Computed values

NiPt6Si2 [C2/m] by DFT-r2SCAN → Im ε<sub>inter</sub> at ħω = 3 eV 12, Im ε<sub>inter</sub> at ħω = 5 eV 7.6